First-principles data

| Formula | Symmetry | Theory | Result |
|---|---|---|---|
| B2C2La | #140 | r²SCAN | thermal pressure coefficient at 300 K (r2SCAN) 2.24 MPa/K |
| Ti2BN | Cmcm | r²SCAN | thermal pressure coefficient at 300 K (r2SCAN) 4.24 MPa/K |
| half-Heusler FeSbTa | - | r²SCAN | thermal pressure coefficient at 300 K (r2SCAN) 3.57 MPa/K; absolute value of the r²SCAN mean coefficient of linear thermal expansion (CLTE) at 300 K 6.3 ppm/K |
| BSiY | #187 | r²SCAN | thermal pressure coefficient at 300 K (r2SCAN) 3.19 MPa/K |
| AuNa2P | #63 | r²SCAN | thermal pressure coefficient at 300 K (r2SCAN) 3.03 MPa/K |
| AlZn5 | #65 | r²SCAN | thermal pressure coefficient at 300 K (r2SCAN) 7.02 MPa/K |
| B2Nb4SSn | #187 | r²SCAN | thermal pressure coefficient at 300 K (r2SCAN) 3.43 MPa/K |
| calcite-type AlBO3 | - | r²SCAN | thermal pressure coefficient at 300 K (r2SCAN) 3.39 MPa/K |
| Na2Se4SiZn | #121 | r2SCAN+rVV10 | thermal pressure coefficient at 300 K (r2SCAN) 2.79 MPa/K; isentropic pressure derivative of temperature (∂T/∂p)_S at 300 K (vdW-corrected r2SCAN) 14.5 K/GPa |
| antifluorite Na2S | Fm-3m | r²SCAN | thermal pressure coefficient at 300 K (r2SCAN) 2.25 MPa/K |